First-principles data

crystal & system & method & remark & lower limit of log10 of the uptake rate on Mo(110) over that on SiOCH (150 °C) & upper limit of log10 of the uptake rate on Mo(110) over that on SiOCH (150 °C) \\
\hline
bare Mo(110) versus methylated amorphous SiO2 (a model of SiOCH), with 2.8 Si-CH3 and 1.4 OH per nm² & initial uptake of bis(ethylcyclopentadienyl)ruthenium after the inhibitor 3-hexyne (100 Pa; a layer with a one-molecule gap in each cell wherever it stays), precursor at 10 Pa & transition-state theory on optB88-vdW//r2SCAN+rVV10 (no better than guessing on published processes) & r2SCAN+rVV10 missed its lab check on sticking probabilities; first steps on ideal surfaces, not a film's selectivity; one patch of a glass that a learned potential made; the limits are for a further step that takes 1 s or no time; the slab may have a lower form; this approach missed its lab check on selectivity; uptake on Mo(110) is rough; uptake on SiOCH may be too high & 12.3 & 16.0 \\